Computed values

compound & symmetry & case & theory & result \\
\hline
PdRh2Mg6 & P-3m1 & - & DFT-PBEsol & softest optical mode frequency at q = 0 (negative if unstable) 80.91 cm^-1; phonon contribution to the basal-plane electrical resistivity at room temperature 6.337 uOhm cm; e-ph resistivity at room temperature (I ∥ c) 9.236 uOhm cm; e-ph coupling constant 0.140; electron mean free path at room temperature 26.11 nm \\
InScY2O & P4/mmm & - & DFT (LDA) & volume 19.1 Å³ per atom \\
Zn3SnSe3Te & R3m & - & DFT-PBEsol & near-Fermi-level density of states (DOS, window half-width ≈ 0.2 eV) 0.185 states/eV per atom \\
ZrAl2O5 & Cmcm & biaxially strained by +0.5% in the (001) plane & DFT-r2SCAN & distance from oxygen to the furthest atom in its first coordination sphere 2.227 Å; out-of-plane strain ε⊥ for the (001) orientation -0.547 % \\
Ga5P3As2 & Cm & at 3 GPa & DFT-PBEsol & softest optical mode frequency at q = 0 (negative if unstable) 67.68 cm^-1; ⟨ε∞⟩ 11.35; orientationally averaged refractive index in the long-wavelength limit 3.369 \\
AuCaBaSb & F-43m & - & DFT-PBEsol & volume 29.5 Å³ per atom \\
NiSr2P & Amm2 & with the lattice vectors of Ca2NiP & DFT-PBEsol & near-Fermi-level density of states (DOS, window half-width ≈ 0.2 eV) 0.631 states/eV per atom; average electron speed at the Fermi level 2.701 10⁵ m/s; polarization-averaged intraband plasma energy 2.681 eV; orientation-averaged ρλ product 21.41 10⁻¹⁶ Ω m² \\
PtHf2H2 & I4/mmm & - & DFT-HSE06 & elastic stiffness coefficient c33 225.0 GPa; elastic stiffness coefficient c44 57.96 GPa; ν (Hill average) 0.389; longitudinal sound velocity vl (polycrystalline) 3.894 km s⁻¹; aggregate shear-wave velocity VS 1.659 km s⁻¹; Debye temperature (elastic) 239.8 K \\
MgLaSn & P4/nmm & - & optB86b-vdW & E_form -0.61 eV per atom \\
Cu2AuPtPd & Cm & under 2.5 GPa pressure & DFT-r2SCAN & distance from platinum to the furthest atom in its first coordination sphere 2.781 Å; ΔV/V -1.314 % \\
Al4PAs2Sb & R3m & uniaxial ε_[0001] = +3%, ε⊥ = 0 & PBE0 & calculated minimum direct band gap 1.889 eV \\
Cd2BeSTe2 & I-4m2 & - & HSE06@PBE & calculated bandgap 1.73 eV \\
LaYTe2N6 & Amm2 & - & rVV10 & near-Fermi-level density of states (DOS, window half-width ≈ 0.2 eV) 0.273 states/eV per atom \\
KLiSO4 & I-4 & - & PBEsol+D3 & E_form -2.00 eV per atom \\
N & Immm & at 4.5 GPa & rev-vdW-DF2 & volume 14.2 Å³ per atom \\
rock-salt LaSe & Fm-3m & - & DFT (LDA) & near-Fermi-level density of states (DOS, window half-width ≈ 0.2 eV) 0.577 states/eV per atom; average electron speed at the Fermi level 7.061 10⁵ m/s; modulus of rigidity (Hill average) 35.71 GPa; Hill Young's modulus EH 93.73 GPa; elastic stiffness coefficient c11 209.8 GPa; elastic stiffness coefficient c12 19.90 GPa \\
GaInSSe & C2/m & - & rVV10 & volume 25.5 Å³ per atom \\
RbCaSbI6 & P312 & +1.5% biaxial strain in the (0001) plane, other dimensions held & r2SCAN+D4 & calculated bandgap 2.78 eV \\
half-Heusler BiPtEr & - & with the lattice vectors of ErPtSb & DFT (LDA) & near-Fermi-level density of states (DOS, window half-width ≈ 0.2 eV) 5.871 states/eV per atom; average electron speed at the Fermi level 0.345 10⁵ m/s; spin polarization near EF -96.39 %; maximum site-projected spin moment 2.700 μ_B \\
InHfS2 & R-3m & - & DFT-r2SCAN & density 6.044 g/cc; mean NN distance 2.651 Å; a-axis length 3.558 Å; c-axis lattice parameter 26.87 Å; average nearest-neighbor distance at the 3-coordinate S site 2.540 Å \\
Y2Sc2Se3S & Pm & -2% biaxial strain in the (001) plane & DFT-PBEsol & softest optical mode frequency at q = 0 (negative if unstable) 97.84 cm^-1 \\
Ni2SrSb2 & P-3m1 & - & DFT-HSE06 & softest optical mode frequency at q = 0 (negative if unstable) 47.14 cm^-1 \\
CrNb3C4 & Pm-3m & - & DFT-HSE06 & softest optical mode frequency at q = 0 (negative if unstable) 204.6 cm^-1 \\
AgInSrSe3 & Cmcm & with the lattice vectors of SrYAgSe3 & r2SCAN+D3(BJ) & calculated minimum direct band gap 0.392 eV \\